First-principles data

Formula  Symmetry  System  Functional  Result
ordered ZnS0.5Te0.5  P3m1  -  GGA-PBEsol  atomic volume 24.0 Å3/atom
Al2Mg3O6  R3m  at a pressure of 4 GPa  PBE+D3  computed direct gap Eg,dir 3.731 eV